pair of bare W(110) and, as its reference, amorphous SiO2 with 4.1 OH/nm², initial uptake of (diisopropylamino)silane with no inhibitor, gas-phase precursor at a pressure of 10 Pa by transition-state theory on rev-vdW-DF2//r²SCAN+rVV10 (no better than guessing on published processes) (remark: this method missed its lab check on sticking probabilities; first steps on ideal surfaces, not a film's selectivity; one patch of a glass that a learned potential made; the reference surface relaxed to a lower form; the slab has a lower form; this approach missed its lab check on selectivity; uptake on W(110) may be too high) → log10 of the relative uptake rate on W(110) versus SiO2 at 150 °C 0.1, log10 of the relative uptake rate on W(110) versus SiO2 at 250 °C 1.0, log10 of the relative uptake rate on W(110) versus SiO2 at 350 °C 1.9